Calculated properties

crystal & symmetry & system & theory & remark & defect formation enthalpy ΔH$_{f}$ [eV] \\
\hline
Pd$_{8}$PtAs$_{2}$ & P$\bar{1}$ & neutral vacant As site (Vac$_\text{As}$), 33-atom supercell, referenced to the pure elements & HSE06 & doubtful: it includes the strain energy of another functional's geometry & 2.4 \\
Al$_{3}$AgTi$_{2}$ & Amm2 & neutral vacant Ag site (Vac$_\text{Ag}$), 36-atom supercell, referenced to the pure elements & r²SCAN & - & 1.7 \\
Ti$_{6}$CN & P$\bar{3}$1c & neutral N-on-C antisite (N$_\text{C}$), 48-atom supercell, referenced to the pure elements & HSE06 & doubtful: it includes the strain energy of another functional's geometry & -2.2 \\
AlCo$_{3}$Si$_{5}$ & P$\bar{1}$ & neutral Al-on-Si antisite (Al$_\text{Si}$) (site 2 of 3), 36-atom supercell, referenced to the pure elements & PET-OMat-S (machine-learned potential) & - & 0.1 \\